First-principles data

| compound | space group | system | functional | result |
|---|---|---|---|---|
| rock-salt ScN | Fm-3m | - | vdW-DF-cx | polycrystalline shear modulus in the Voigt-Reuss-Hill approximation 165.4 GPa; isotropic Young's modulus in the Voigt–Reuss–Hill (VRH) scheme 391.5 GPa; elastic stiffness constant C11 422.0 GPa; elastic stiffness constant C12 97.88 GPa; elastic stiffness constant C44 167.7 GPa; Poisson's ratio from the Hill-averaged bulk and shear moduli 0.183 |
| anti-Ruddlesden-Popper Ca4Sb2O | I4/mmm, no. 139 | fixed Ca4Bi2O cell | DFT-PBEsol | polycrystalline shear modulus in the Voigt-Reuss-Hill approximation 32.83 GPa; isotropic Young's modulus in the Voigt–Reuss–Hill (VRH) scheme 79.37 GPa; elastic stiffness constant C11 96.95 GPa; elastic stiffness constant C12 20.65 GPa; elastic stiffness constant C13 23.79 GPa |
| Ag6MgCl8 | Fm-3m, no. 225 | - | PET-OMAD-S (machine-learned potential) | polycrystalline shear modulus in the Voigt-Reuss-Hill approximation 8.80 GPa; isotropic Young's modulus in the Voigt–Reuss–Hill (VRH) scheme 24.81 GPa; elastic stiffness constant C11 64.52 GPa; elastic stiffness constant C12 36.22 GPa; elastic stiffness constant C44 6.34 GPa |
| InScY2N4 | P2/m, no. 10 | - | PET-MAD-S 1.6 (machine-learned potential) | polycrystalline shear modulus in the Voigt-Reuss-Hill approximation 106.8 GPa; isotropic Young's modulus in the Voigt–Reuss–Hill (VRH) scheme 264.4 GPa; Poisson's ratio from the Hill-averaged bulk and shear moduli 0.238; polycrystalline longitudinal elastic wave velocity v_l 7.115 km s⁻¹; isotropic aggregate V_S 4.170 km s⁻¹; Debye temperature Θ_D from the average sound velocity 580.8 K |
| Mo5TaN6 | P-6m2, no. 187 | - | PET-OMat-S (machine-learned potential) | polycrystalline shear modulus in the Voigt-Reuss-Hill approximation 148.4 GPa; isotropic Young's modulus in the Voigt–Reuss–Hill (VRH) scheme 389.8 GPa; elastic stiffness constant C11 553.6 GPa; elastic stiffness constant C12 202.6 GPa; elastic stiffness constant C13 252.1 GPa; elastic stiffness constant C33 622.3 GPa |
| Pd7Li | Fm-3m, no. 225 | - | DFT (LDA) | polycrystalline shear modulus in the Voigt-Reuss-Hill approximation 63.16 GPa; isotropic Young's modulus in the Voigt–Reuss–Hill (VRH) scheme 171.3 GPa; elastic stiffness constant C11 250.8 GPa; elastic stiffness constant C12 172.1 GPa; elastic stiffness constant C44 86.74 GPa; Poisson's ratio from the Hill-averaged bulk and shear moduli 0.356 |
| Co2PdSi6 | P-3m1, no. 164 | - | SevenNet-0 (machine-learned potential) | polycrystalline shear modulus in the Voigt-Reuss-Hill approximation 20.16 GPa; isotropic Young's modulus in the Voigt–Reuss–Hill (VRH) scheme 58.03 GPa; elastic stiffness constant C11 175.4 GPa; elastic stiffness constant C12 141.8 GPa; elastic stiffness constant C13 150.4 GPa; elastic stiffness constant C33 216.8 GPa |
| Ag7Li | Fm-3m, no. 225 | fixed LiPt7 cell | GFN1-xTB (tight binding) | polycrystalline shear modulus in the Voigt-Reuss-Hill approximation 52.83 GPa; isotropic Young's modulus in the Voigt–Reuss–Hill (VRH) scheme 146.9 GPa; elastic stiffness constant C11 265.0 GPa; elastic stiffness constant C12 203.2 GPa; elastic stiffness constant C44 75.63 GPa; Poisson's ratio from the Hill-averaged bulk and shear moduli 0.391 |
| AlVSi2S2 | P4mm | - | SevenNet-l3i5 (machine-learned potential) | polycrystalline shear modulus in the Voigt-Reuss-Hill approximation 37.24 GPa; isotropic Young's modulus in the Voigt–Reuss–Hill (VRH) scheme 98.09 GPa; elastic stiffness constant C11 176.8 GPa; elastic stiffness constant C12 73.20 GPa; elastic stiffness constant C13 42.90 GPa; elastic stiffness constant C33 143.8 GPa |
| TiTa6SiC4 | P-6m2, no. 187 | - | MACE-MPA-0 (machine-learned potential) | polycrystalline shear modulus in the Voigt-Reuss-Hill approximation 102.2 GPa; isotropic Young's modulus in the Voigt–Reuss–Hill (VRH) scheme 271.6 GPa; elastic stiffness constant C11 423.1 GPa; elastic stiffness constant C12 189.9 GPa; elastic stiffness constant C13 194.7 GPa; elastic stiffness constant C33 371.9 GPa |
| InScSi2O7 | C2/m, no. 12 | - | SevenNet-0 (machine-learned potential) | polycrystalline shear modulus in the Voigt-Reuss-Hill approximation 61.32 GPa; isotropic Young's modulus in the Voigt–Reuss–Hill (VRH) scheme 161.9 GPa; highest phonon frequency at q = 0 for the cell used in the calculation 1112 cm⁻¹; energy relative to the ordered C2 structure -1.690 meV atom⁻¹; Poisson's ratio from the Hill-averaged bulk and shear moduli 0.320; polycrystalline longitudinal elastic wave velocity v_l 7.537 km s⁻¹ |
| HgSrPCl | Pmm2, no. 25 | - | MACE-MPA-0 (machine-learned potential) | polycrystalline shear modulus in the Voigt-Reuss-Hill approximation 9.44 GPa; isotropic Young's modulus in the Voigt–Reuss–Hill (VRH) scheme 24.82 GPa; Poisson's ratio from the Hill-averaged bulk and shear moduli 0.314; polycrystalline longitudinal elastic wave velocity v_l 2.674 km s⁻¹; isotropic aggregate V_S 1.392 km s⁻¹; Debye temperature Θ_D from the average sound velocity 148.9 K |
| CuAu-ordered GaAs0.5Sb0.5 | P-4m2, no. 115 | - | PET-MAD-S 1.6 (machine-learned potential) | polycrystalline shear modulus in the Voigt-Reuss-Hill approximation 35.05 GPa; isotropic Young's modulus in the Voigt–Reuss–Hill (VRH) scheme 87.00 GPa; elastic stiffness constant C11 109.2 GPa; elastic stiffness constant C12 18.96 GPa; elastic stiffness constant C13 39.98 GPa; elastic stiffness constant C33 87.87 GPa |
| RuTiLa2O6 | P4/mmm, no. 123 | - | SevenNet-l3i5 (machine-learned potential) | polycrystalline shear modulus in the Voigt-Reuss-Hill approximation 38.66 GPa; isotropic Young's modulus in the Voigt–Reuss–Hill (VRH) scheme 108.7 GPa; elastic stiffness constant C11 244.2 GPa; elastic stiffness constant C12 198.6 GPa; elastic stiffness constant C13 140.9 GPa; elastic stiffness constant C33 271.3 GPa |
| indium niobate | I-4m2, no. 119 | - | DFT-PBEsol | polycrystalline shear modulus in the Voigt-Reuss-Hill approximation 37.78 GPa; isotropic Young's modulus in the Voigt–Reuss–Hill (VRH) scheme 105.5 GPa; elastic stiffness constant C11 316.2 GPa; elastic stiffness constant C12 112.3 GPa; elastic stiffness constant C13 139.4 GPa |
| Zr5C2N3 | R-3m, no. 166 | - | PET-OMAD-S (machine-learned potential) | polycrystalline shear modulus in the Voigt-Reuss-Hill approximation 146.7 GPa; isotropic Young's modulus in the Voigt–Reuss–Hill (VRH) scheme 362.9 GPa; elastic stiffness constant C11 417.4 GPa; elastic stiffness constant C12 125.9 GPa; elastic stiffness constant C13 149.3 GPa; elastic stiffness constant C33 386.9 GPa |